{"compound": "adsorbate-free Cu(111) surface", "system": "ordered monolayer of the thiol C11H24OS (R-SH → RS* + ½ H2, R = 11-hydroxyundecyl), 4.55 molecules per nm², 1 per cell", "method": "BEEF-vdW on rev-vdW-DF2 geometries", "remark": "not checked against measurements; without the metal adatoms that real thiolates bind", "reaction energy per molecule (from the uncoated surface and the gas, negative if favourable) [eV]": -1.48}